According to DFT-HSE06, Mn on Ga's site next to interstitial Be in wurtzite GaN (space group P63mc) has a binding energy for (Mn_Ga–Be_i)^{+3} formed from Mn_Ga^{+1} + Be_i^{+2} (positive means attraction) of -0.39 eV, a binding energy for (Mn_Ga–Be_i)^{+2} formed from Mn_Ga^{0} + Be_i^{+2} (positive means attraction) of 0.44 eV and a binding energy for (Mn_Ga–Be_i)^{+1} formed from Mn_Ga^{-1} + Be_i^{+2} (positive means attraction) of 1.33 eV.